Simulation summary

formula	symmetry	system	method	result
In5NAs3Sb (11-20)	R3m, No. 160	6.3 Å thick film	r²SCAN	surface energy 0.4 J/m2
L10 NiPt	-	arsenic dopant on a nickel site (As_Ni), 6.25% As doping	r²SCAN	density of states within about 0.4 eV of the Fermi level 0.999 states/eV per atom; spin polarisation near the Fermi level -61.10 %; net spin moment of the cell 18.59 μB; largest spin moment on one atom 0.968 μB